Calculated properties

a bilayer of PtSSe (Se-Pt-S from the bottom) on GaS in AbbA CbA stacking, sites lettered from the bottom, anions in capitals, strained to a common lattice | HSE06-D3(BJ) on r²SCAN+rVV10 geometries (remark: not checked against measurements) | potential step (top vacuum minus bottom vacuum) -873.4 mV
alpha-Al2O3, (Hf(Al)–Zn(Al)) defect complex, charge -1, spin 1/2, about C1 symmetry, nucleus: Hf with 6 O at 1.96 to 2.20 Å, part of the defect and with the most spin | DD-PBE0 on HSE06 geometries (remark: hardly checked against measurements for such a metal; the orbital term is left out, and may be large; the isotropic part lacks core polarization) | isotropic hyperfine coupling constant of ¹⁷⁷Hf -103 MHz | ¹⁷⁷Hf anisotropic hyperfine parameter b (A∥ = a + 2b) -19.9 MHz
clean molybdenum (110) surface, ordered monolayer of the alcohol C10H5F17O (R-OH → RO* + ½ H2, R = 1H,1H,2H,2H-perfluorodecyl) | r²SCAN+rVV10 on rev-vdW-DF2 geometries (remark: this kind of calculation missed its lab check) | packing density with the lowest energy per molecule among 2.38, 2.86 and 3.58 3.58 molecules/nm²
non-crystalline In-Zn oxide of metal composition In:Zn = 1:3, O atom (neighbours Zn at 2.00 Å (which has 4 O), Zn at 2.00 Å (4 O), Zn at 2.09 Å (4 O), In at 2.16 Å (5 O); 3.21 Å from the defect) at an O vacancy (charge 0; the missing O was bonded to 2 In and 2 Zn; nearest metals In at 1.5 Å, In at 2.0 Å, Zn at 2.5 Å, Zn at 2.9 Å and Zn at 3.0 Å) | HSE06 ΔSCF on r²SCAN geometries (remark: not checked against measurements; a learned potential made the glass; includes a lasting rearrangement of the glass) | EB(O 1s) − ⟨EB(O 1s, defect-free film)⟩ 0.83 eV
protonolysis reaction Ga(C2H5)2I(g) + HI(g) → Ga(C2H5)I2(g) + C2H6(g) | transition-state theory with Eckart tunneling on PBE0-D3(BJ)//ωB97X-D3(BJ) (remark: the same calculation in ωB97M-V missed its lab check on rates) | log₁₀[k∞(100 °C)/(cm³ molec⁻¹ s⁻¹)] -15.6 | log₁₀[k∞(200 °C)/(cm³ molec⁻¹ s⁻¹)] -15.2 | log₁₀[k∞(300 °C)/(cm³ molec⁻¹ s⁻¹)] -14.9 | log₁₀[k∞(400 °C)/(cm³ molec⁻¹ s⁻¹)] -14.6
product complex (PC) for the ligand exchange HfF4(g) + GeH4(g) → HfHF3(g) + GeH3F(g), S = 0 | ωB97X-D3(BJ) | Hf–F separation for the bond that undergoes scission in the reaction 2.28 Å | Mayer bond index of the Hf-F bond that the reaction cleaves 0.25 | Ge–H separation for the bond that undergoes scission in the reaction 3.94 Å | Mayer bond index of the Ge-H bond that the reaction cleaves 0.00 | r_Hf–H (bond formed during the reaction) 1.86 Å | Mayer bond order of the Hf–H bond formed in the reaction 0.98
amorphous phase of In-Ga-Zn-O with 1:4:1 cation stoichiometry, O atom (bonded to 3 Ga; 3.65 Å from the defect) at an O vacancy (charge +2; the missing O was bonded to 2 Ga and 1 Zn; nearest metals Ga at 1.6 Å, Ga at 2.4 Å, Zn at 2.7 Å, Ga at 3.0 Å and Ga at 3.5 Å) | r2SCAN (remark: not checked against measurements; a learned potential made the glass; includes a lasting rearrangement of the glass; without the cell's charged background, about 0.2 eV higher per unit of positive charge; with the core hole its sign may differ) | O 1s binding energy shift in the initial-state approximation, relative to the O mean in the pristine film 0.70 eV | initial-state O 1s core-level binding energy shift relative to the same atom in the defect-free structure -0.01 eV
non-crystalline In-Ga oxide of metal composition In:Ga = 2:1, O atom (bonded to 2 In and 1 Ga; 2.91 Å from the defect) at an O vacancy holding two H (charge 0; as two H on metals; the missing O was bonded to 2 In and 2 Ga; nearest metals Ga at 2.0 Å, Ga at 2.0 Å, In at 2.6 Å, In at 2.6 Å and Ga at 3.5 Å) | HSE06 on r²SCAN geometries (remark: such values missed their lab check; a learned potential made the glass) | ¹⁷O C_Q 5.69 MHz